Computed values

| formula | symmetry | theory | result |
|---|---|---|---|
| dirubidium chromate | Pnma | strained cells' stresses (r2SCAN) | longitudinal modulus used as AMSET input 47 GPa |
| Ba3V4O13 | C2/c | r2SCANh | optical permittivity ε_opt 3.20; lowest optical phonon frequency at Γ 51 cm⁻¹; top of the phonon spectrum at Γ with the LO–TO correction applied 1008 cm⁻¹ |